DFT results

[DFT-r2SCAN] Gd3SbO7 [#63]: rigidity modulus = 89 GPa, Young's modulus (Y) = 227 GPa
[DFT-r2SCAN] ScTi2Al5 [I4/mmm], (101) surface: surface formation energy = 1.71 J m-2
[rev-vdW-DF2] Rb2Rh3Te6 [#12]: average volume per atom = 31.3 Å3/atom
[DFT-r2SCAN] Sc2Ir [#227], (311) facet: surface formation energy = 1.60 J m-2
[DFT-r2SCAN] tetrarooseveltite (bismuth(III) arsenate), (101) facet: ionization potential (IP) = 6.61 eV
[DFT-r2SCAN] Fe17Ni12 [#217]: incompressibility = 187 GPa
[DFT-r2SCAN] LiAgAl2Se4 [#82]: average volume per atom = 23.9 Å3/atom
[DFT-r2SCAN] YNi3ZnB [#191]: net magnetic moment μ = 0.00 μ_B/atom